Computed values

| Formula | System | Method | Remark | ΔEb for electron capture, q = 0 (classical, from potential energy curves along the configuration coordinate) [eV] |
|---|---|---|---|---|
| monoclinic HfO₂ | ruthenium substitutional on hafnium (RuHf), net spin 2 μB at charge 0 and 1 μB at charge -1 | HISS | from an extrapolated curve; such barriers missed their lab check, and real ones can be far lower | 1.80 |